First-principles data

GGA-PBEsol predicts that Ti6MnCo in Fmmm, no. 69 has a volume per atom of 14 Å³/atom.